Calculated properties

- SnGe3TeSe3 (Pm), +1.6% (001) biaxial strain: rVV10 a-axis lattice constant 4.635 Å, b lattice parameter 4.171 Å, lattice parameter c 11.56 Å, calculated density 5.212 g/cm³, mean nearest-neighbor separation 2.669 Å, distance from tellurium to the closest atom in its first coordination shell 2.821 Å
- RuBiO3 (Pm-3m): GGA-PBEsol a-axis lattice constant 3.928 Å, calculated density 9.811 g/cm³, mean nearest-neighbor separation 2.127 Å
- MnLuC2 (Pnma): GGA-PBE a-axis lattice constant 5.744 Å, b lattice parameter 4.809 Å, lattice parameter c 5.991 Å
- Al3Ga4As7 (Cm), Cm ordering, 48% unlike pairs: r²SCAN a-axis lattice constant 17.46 Å, b lattice parameter 4.014 Å, lattice parameter c 9.821 Å, calculated density 4.599 g/cm³, mean nearest-neighbor separation 2.454 Å, conventional unit cell angle β 112.0 degrees